DFT results

r²SCAN run on beryllium zinc phosphide Be2ZnP2 [P-4m2] finished: bulk modulus = 90 GPa
r²SCAN run on zinc oxide Zn3O2 [P-4m2] finished: formation energy = -1.25 eV per atom
r²SCAN run on La21Fe8C12Sb7 [Fm-3m] finished: shear modulus = 40 GPa, Young's modulus = 100 GPa
r²SCAN+rVV10 run on manganese vanadium telluride Mn2VTe5 [Cc] (remark: the magnetic order is undecided) finished: largest atomic moment = 4.37 μB, magnetisation = 0.17 T, size of the spin polarisation at Fermi level = 23 %, lead of parallel spins over the best other order = -65 meV per magnetic atom